DFT results

| Compound | Symmetry | System | Theory | Remark | Result |
|---|---|---|---|---|---|
| HfO₂ on the In-terminated InAs(001) surface | - | Hf atom (bonded to 7 O at 2.07 to 2.23 Å; 3.7 Å into the amorphous HfO2 from the interface) in a stack | HSE06 ΔSCF | atoms' shifts narrowly missed their lab check; one small model of the interface; the frozen core made Hf's shifts 21% too large in test molecules | core-level Hf 4f binding-energy shift (relative to the mean line inside the amorphous HfO2) 0.45 eV |
| clean (11-20) surface of GaN | - | reaction AlCl3(g) → AlCl2* + Cl* (dissociative adsorption; AlCl2 goes to the N atom and Cl to the Ga atom) at two bonded surface atoms (bare Ga and bare N), cell area 1.14 nm² | HSE06-D3(BJ)//r2SCAN+rVV10 | not checked against measurements | adsorption energy before reaction (negative if bound) -3.69 eV; reaction energy (from the separated reactants to the product) -2.24 eV |
| NH₂(ad) → NH(ad) + H(ad) on β-Mo₂N(001) (Mo/N-terminated) | - | - | r2SCAN+rVV10//rev-vdW-DF2 | the same calculation in rev-vdW-DF2 missed its lab check | activation barrier from the adsorbed reactant 1.23 eV |
| P/h-BN (one atom on a free-standing monolayer with a single B vacancy) | - | - | transition-state theory on rev-vdW-DF2 on r2SCAN+rVV10 geometries | not checked against measurements; only between two bound sites, not for getting free; leaving the opening costs more; rough, by a factor of ten or more; no tunnelling | log10 of the rate of crossing the barrier through the sheet in s⁻¹ (from where it lands, 25 °C) -59.6; log10 of the rate of crossing the barrier through the sheet in s⁻¹ (from where it lands, 400 °C) -19.2 |
| aqueous-phase, H₂PO₄⁻-mediated Si–N hydrolysis of the SiN_x cluster model Si(OH)₃-N(SiH₃)₂ | - | 3 additional explicit H₂O, etchant at 1 mol L⁻¹, associative reaction path | ωB97M-V/SMD//B3LYP-D4 | this method missed its lab check | electronic energy of the reactant complex relative to the separated reactants -63.1 kJ/mol; electronic energy of the first transition state relative to the separated reactants (Si-O forms) 16.2 kJ/mol; electronic energy of the intermediate relative to the separated reactants (adduct) -7.1 kJ/mol; electronic energy of the second transition state relative to the separated reactants (Si-N breaks and H transfer) -1.4 kJ/mol; electronic energy of the product complex relative to the separated reactants -81.0 kJ/mol |
| O vacancy near the amorphous Al₂O₃/amorphous In₃GaZn₂O₈ interface | - | interface 2, depth 0.4 Å into a-Al₂O₃, CN(Al) = 2, CN(Zn) = 2, Fermi energy at the a-In₃GaZn₂O₈ VBM, molecular O₂ as reference | DFT-HSE06 | one site in one model; not checked against measurements | formation energy (charge +1) 3.15 eV; formation energy (charge 0) 5.38 eV |
| gas-phase dissociation BMe2(OSiMe3)⁺ → BMe2⁺ + OSiMe3 | - | - | ωB97M-V//ωB97X-D3(BJ) | not checked against measurements | dissociation energy at 0 K 3.29 eV |
| aqueous cleavage of the Ge-O bond of Ge(OH)3-OSiH3 (a cluster model of SiGe's oxide) by water (helped by NH3) | - | 3 additional explicit H₂O, etchant at 1 mol L⁻¹, associative reaction path | ωB97M-V/SMD//B3LYP-D4 | this method missed its lab check | gas-phase electronic part of the Gibbs energy barrier at 25 °C -32.9 kJ/mol; continuum solvation part of the Gibbs energy barrier at 25 °C -9.3 kJ/mol; zero-point part of the Gibbs energy barrier at 25 °C 18.9 kJ/mol; thermal enthalpy part of the Gibbs energy barrier at 25 °C -6.5 kJ/mol; entropic (-TΔS) part of the Gibbs energy barrier at 25 °C 71.2 kJ/mol |
| SiBrI₃* on Si-terminated TaSi₂(10-12) | - | - | detailed balance with unit sticking on optB88-vdW//rev-vdW-DF2 | the same calculation in rev-vdW-DF2 missed its lab check on binding energies; some starts fell apart, so it may be short-lived | log10 of the desorption rate constant in s⁻¹ (200 °C) 9.3; log10 of the desorption rate constant in s⁻¹ (300 °C) 10.6; log10 of the desorption rate constant in s⁻¹ (400 °C) 11.5 |
| gas-phase cleavage of WOCl₄(OH₂)⁺ into WOCl₄ and H₂O with charge retention on H₂O | - | - | ωB97M-V//ωB97X-D3(BJ) | not checked against measurements | dissociation energy at 0 K 3.16 eV |
| uncovered W(110) vs. NH₂/NH-terminated amorphous Si₃N₄ (4.3 and 4.3 per nm² respectively) | - | initial uptake of (diisopropylamino)silane with no inhibitor, precursor pressure of 10 Pa | transition-state theory on r2SCAN+rVV10 (no better than guessing on published processes) | this method missed its lab check on sticking probabilities; first steps on ideal surfaces, not a film's selectivity; one patch of a glass that a learned potential made; the slab has a lower form; this approach missed its lab check on selectivity; uptake on Si3N4 may be too low; uptake on W(110) may be too high | log10 of the uptake rate on W(110) over that on Si3N4 (150 °C) 12.6; log10 of the uptake rate on W(110) over that on Si3N4 (250 °C) 11.4; log10 of the uptake rate on W(110) over that on Si3N4 (350 °C) 10.6 |
| α-quartz SiO₂ | #154 | Be atom occupying a Si lattice site (Be_Si), spin state with total moment 1 μB for defect charge +1 and 0 μB for defect charge 0 | DD-r2SCAN | the same atoms are lower as another defect; the spin is unsure; such values missed their lab check | emission width at 0 K (electron capture at charge +1) 0.75 eV |
| Ir(211) with adsorbed CH₃CH₂CH₃ | - | - | rev-vdW-DF2 | - | zero-point energy change on adsorption -0.05 eV; net Bader charge on the adsorbate 0.08 e; work function change on adsorption (one adsorbate per 1.09 nm²) -0.70 eV; highest harmonic wavenumber of the adsorbate 3031 cm-1 |
| N(CH₃)₃ adlayer on the Al-terminated Al₃Ti (110) facet | - | supercell area of 1.4 nm² | rev-vdW-DF2 | at best metastable in rev-vdW-DF2 | work function (2.9 per nm²) 2.24 eV |
| wurtzite AlN | - | vacancy-vacancy pair (Vac_N–Vac_Al), charge +3, spin 3/2, about Cs symmetry, nucleus: N with 3 Al at 1.88 to 1.90 Å, with the most spin, mean of 3 alike | DD-PBE0 on HSE06 geometries | a state with opposed spins is lower; the ground state is unsure | isotropic ¹⁴N hyperfine coupling a 8.44 MHz; axial ¹⁴N hyperfine coupling b (A∥ = a + 2b) 12.6 MHz; quadrupole coupling eQVzz/h of ¹⁴N 5.80 MHz; net spin on the atom (in its Voronoi cell) 0.855 electrons |
| loss of one Cl atom from adsorbed SiHCl₃ to the Rh(211) surface, leaving SiHCl₂* and Cl* | - | - | rev-vdW-DF2 | this method missed its lab check; it probably has a faster way to split; the saddle is mainly another motion than the bond's breaking; further bonds break past the saddle | activation barrier from the adsorbed reactant 0.08 eV; energy of the transition state relative to the gas-phase reactant -0.85 eV |
| a-In-Ga-O (In:Ga = 1:1) containing an O_i defect | - | peroxide site, bond lengths at q = 0: O(1)–Ga 1.91 Å, O(1)–In 2.34 Å, O(2)–In 2.13 and 2.28 Å | DD-PBE0 | a learned potential made the glass; not checked against measurements, and a related check on crystals missed; one site in one model; includes a lasting rearrangement of the glass | transition level below conduction band (0/-2) 1.61 eV; transition level above valence band (0/-2) 2.13 eV |
| ZnEt2 adsorbed on bare α-Al2O3(0001) | - | associative (non-dissociative) adsorption at 0.73 nm⁻² | RPBE-D3//r2SCAN+rVV10 | not checked against measurements; at best metastable, as a reacted form is lower in r2SCAN+rVV10 | adsorption energy (negative if bound) -1.83 eV |
| dissociation of adsorbed CFCCHC(CF₂)O into CF₂CCHCCF* and O* on Al-terminated θ-CuAl₂(001) | - | - | harmonic transition-state theory on optB88-vdW//rev-vdW-DF2 | the same calculation in rev-vdW-DF2 missed its lab check on barriers | log10 of the forward rate constant in s⁻¹ (200 °C) 2.9; log10 of the forward rate constant in s⁻¹ (300 °C) 4.8; log10 of the forward rate constant in s⁻¹ (400 °C) 6.2; log10 of the backward rate constant in s⁻¹ (300 °C, per site at unit coverages) -7.0 |
| amorphous Ga-Zn oxide (Ga:Zn = 2:1) | - | O atom (neighbours Ga at 1.81 Å (which has 4 O), Ga at 1.87 Å (5 O), Zn at 2.13 Å (4 O); 2.39 Å from the defect) at interstitial H (charge 0; as H on metal; nearest metals Zn at 1.8 Å, Zn at 1.9 Å, Zn at 2.8 Å, Zn at 3.1 Å and Ga at 3.3 Å) | DFT-r2SCAN | a learned potential made the glass; this form is never the stable one in HSE06 | isotropic ¹⁷O hyperfine coupling -38.0 MHz; principal ¹⁷O hyperfine value (smallest in size) -28.0 MHz; principal ¹⁷O hyperfine value (middle in size) -28.1 MHz; principal ¹⁷O hyperfine value (largest in size) -57.7 MHz |
| gas-phase reaction e + RhHCl₂ → RhHCl + Cl⁺ + 2e | - | - | PBE0-D3(BJ)//ωB97X-D3(BJ) | not checked against measurements; a ground state's spin is unsure | thermochemical threshold energy at 0 K 16.01 eV |
| the gas-phase reaction Ti(NMe2)4 + NH3 → Ti(NH2)(NMe2)3 + HNMe2 | - | - | r2SCAN-D4//PBE0-D3(BJ) | not checked against measurements; the barrier from the reactants' complex may be much higher | activation enthalpy at 298 K (one step, from separated reactants) 44.5 kJ/mol |
| a shorted capacitor of wurtzite Al0.67Sc0.33N (0001) between Al(111) electrodes | - | 8 cation planes thick, ordered alloy with zigzag chains of the rarer cation, fcc Al strained to fit the film, abrupt single-domain model, with 1 N added for each outermost cation at its top interface, polarized toward the top interface | RPBE on r2SCAN+rVV10 geometries | the same calculation in HSE06 missed its lab check; an electrode reconstructed; a band edge is near the Fermi level in r2SCAN+rVV10, so carriers may spill into the film | electron barrier (interface that the polarization points away from) 0.61 eV; electron barrier (interface that the polarization points toward) -0.03 eV; hole barrier (interface that the polarization points away from) 2.21 eV; hole barrier (interface that the polarization points toward) 2.85 eV |
| the gas-phase dissociative ionization e⁻ + Al(nPr)Cl2 → AlCl2⁺ + nPr + 2 e⁻ | - | - | ωB97M-V//ωB97X-D3(BJ) | not checked against measurements | thermochemical threshold energy at 0 K 11.19 eV |
| CaCu4In | F-43m | r2SCAN structure | r2SCAN+SOC + Boltzmann transport with a constant mean free path | the same calculation in r2SCAN missed its lab check; the mean Hall coefficient's sign depends on the scattering that is assumed | ordinary weak-field Hall coefficient at 295 K (negative if electron-like) -0.039 ×10⁻¹⁰ m³/C |
| Re–Au pair (neutral atoms, isolated) | - | lowest-energy electronic solution found, vs. two non-interacting atoms | scalar-relativistic PBE0 | not checked against measurements; lacks spin-orbit coupling, which matters here | interaction energy (1.8 Å apart) 7.473 eV; interaction energy (2 Å apart) 1.555 eV; interaction energy (2.2 Å apart) -0.963 eV; interaction energy (2.4 Å apart) -1.816 eV |
| amorphous In-Ga-Zn oxide (In:Ga:Zn = 5:1:6) | - | O atom (neighbours In at 2.09 Å (which has 5 O), In at 2.19 Å (6 O), In at 2.37 Å (6 O), In at 2.45 Å (6 O)), defect-free, quenched sample 3, 1 eV broadening, energy scale calibrated to ZnO's measured peak | LAK with a full core hole on r2SCAN geometries | not checked against measurements; a learned potential made the glass | peak cross-section of the O K-edge absorption (1st of 2 peaks) 0.99 Mb; peak cross-section of the O K-edge absorption (2nd of 2 peaks) 0.81 Mb |
| ZnO (P63mc) with Si on 1.39% of the Zn sites (5.9×10²⁰ cm⁻³) | - | periodic array of neutral dopants, at the undoped r2SCAN lattice, no spin-orbit coupling | TASK on r2SCAN geometries | not checked against measurements | dopant scattering potential for electrons (rms matrix element times cell volume, between states 0.40 Å⁻¹ apart and 0.54 eV from the band edge) 130 eV Å³ |
| amorphous In-Ga-Zn oxide (In:Ga:Zn = 1:1:4) | - | Ga atom (bonded to 4 O; 3.58 Å from the defect) at interstitial H (charge -1; as H on metal; nearest metals In at 1.8 Å, In at 2.0 Å, Zn at 3.0 Å, Zn at 3.0 Å and Zn at 3.2 Å) | HSE06 on r2SCAN geometries | such values missed their lab check; a learned potential made the glass; usually not the lowest form at this charge; includes a lasting rearrangement of the glass | quadrupole coupling C_Q of ⁷¹Ga -11.7 MHz |
| CH₃CC* dissociation to CH₂CC* + H* on the IrAl(110) surface exposing both Al and Ir | - | - | optB88-vdW//rev-vdW-DF2 | the same calculation in rev-vdW-DF2 missed its lab check | activation barrier from the adsorbed reactant 1.07 eV |
| polar orthorhombic (Pca21) Hf0.5Zr0.5O2 with Ga on 6.25% of the cation sites and compensating vacancies on 1.56% of the O sites | - | (001) film at -3% biaxial strain, one quasi-random Hf15Zr15Ga2O63 cell, single domain, axis 1 the long one and 3 along the polarization as counted from fluorite | DFT-PBEsol | not checked against measurements; functionals disagree widely | piezoelectric constant e33 0.13 C/m² |
| m-ZrO₂ | - | Sb atom occupying a Zr lattice site (Sb_Zr), charge 0, spin 1/2, about C1 symmetry, nucleus: O with 3 Zr at 2.15 to 2.23 Å and 1 Sb at 2.30 Å, 2.3 Å from the atom with the most spin | PBEsol on HSE06 geometries | this charge is never the stable one | isotropic ¹⁷O hyperfine coupling a -73.0 MHz; axial ¹⁷O hyperfine coupling b (A∥ = a + 2b) -17.3 MHz; quadrupole coupling eQVzz/h of ¹⁷O -2.17 MHz; net spin on the atom (in its Voronoi cell) 0.121 electrons |